Compound; Space group; Case; Method; Remark; Hydrostatic tensile stress at a mean linear strain of 0.8% [GPa]; Hydrostatic tensile stress at a mean linear strain of 2% [GPa]; Hydrostatic tensile stress at a mean linear strain of 4% [GPa]; Hydrostatic tensile stress at a mean linear strain of 6% [GPa]; Hydrostatic tensile stress at a mean linear strain of 8% [GPa]; Hydrostatic tensile stress at a mean linear strain of 10% [GPa]
cubic niobium nitride; Fm-3m; equitriaxial tensile stress state; PBEsol; in r2SCAN the structure is unstable, or nearly so, even before it's strained; 7.58; 17.4; 30.3; 39.5; 46.0; 50.3